Computed values

- Bi16Ti15RuO56 (space group P-1): DFT (r2SCAN) E<sub>f</sub> -2.3 eV/atom